Simulation summary

formula; symmetry; method; colour CIELAB (L*); colour CIELAB (a*); colour CIELAB (b*); colour CIELAB (C*)
Pd12 Sb3 Sn1; P4/mmm; r2SCAN; 85; 1; 4; 4
Au1 Ba2 Ga3; Fmmm; r2SCAN; 75; 6; 15; 16
Cr1 N3 Sr3; P63/m; r2SCAN; 59; -5; 5; 7
Ag3 Sc1 Zn8; P3m1; r2SCAN; 83; 1; 3; 3